First-principles data

[DFT-r2SCAN] Ba2Rh3Ir2B4 (Fmmm, orthorhombic): barium 5p occupation number per atom = 5.9, band center ε_5p − E_F of occupied Ba states = -13.01 eV, rhodium 4d occupation number per atom = 8.3, band center ε_4d − E_F of occupied Rh states = -2.58 eV, iridium 5d occupation number per atom = 7.9, band center ε_5d − E_F of occupied Ir states = -3.55 eV
[DFT-r2SCAN] Sr2BiGaO6 (P21/c, monoclinic): ⟨V_Bader⟩(Sr) = 15.9 Å³, ⟨V_Bader⟩(Bi) = 12.1 Å³, ⟨V_Bader⟩(Ga) = 7.0 Å³, ⟨V_Bader⟩(O) = 13.3 Å³
[r2SCAN+rVV10] Cs2ThAt6 (Fm-3m, cubic): energy spacing of the two uppermost valence bands = 0.00 eV
[DFT-HSE06] C6H12F6N2OSi (P21, monoclinic): theoretical E_g^dir = 5.87 eV, theoretical band gap including spin-orbit coupling = 5.85 eV
[r2SCAN+rVV10] Sr4AlBi4 (P42/nmc, tetragonal): mean Bader charge on strontium atoms = 1.39 e, mean Bader charge on aluminum atoms = 1.27 e, mean Bader charge on bismuth atoms = -1.71 e
[r2SCAN+rVV10] BaAg4Br6 (I-42m, tetragonal): energy spacing of the two uppermost valence bands = 0.00 eV
[DFT-r2SCAN] YTi2Al20 (Fd-3m, cubic): CIE 1976 lightness = 87, colour parameter a* = 0.00, yellowness (b*) = 3, CIE 1976 a,b chroma = 3
[DFT-r2SCAN] Sr2CuAu3As4 (P-4m2, tetragonal): ⟨V_Bader⟩(Sr) = 18.9 Å³, ⟨V_Bader⟩(Cu) = 15.3 Å³, ⟨V_Bader⟩(Au) = 24.1 Å³, ⟨V_Bader⟩(As) = 22.1 Å³